## platinum, Au_Pt, 1/27 substitution
revPBE results
remark: doubtful
DOS within ~0.4 eV of EF: 1.508 states/eV per atom

## cubic ordered ZnTe0.25Se0.75 [No. 215]
rev-vdW-DF2 results
me*: 0.07 m0

## cubic Ti3NbLi4 [No. 229]
DFT-PBE results
DOS within ~0.4 eV of EF: 0.963 states/eV per atom
spin polarization ratio near the Fermi energy: -4.91 %
maximum spin magnetic moment on a single atom: 0.294 μB

## galena (lead monosulfide) [No. 225], Sb_Pb, 1/16 substitution
DFT (LDA) results
remark: doubtful: it includes the strain energy of another functional's geometry
substitution energy: 0.80 eV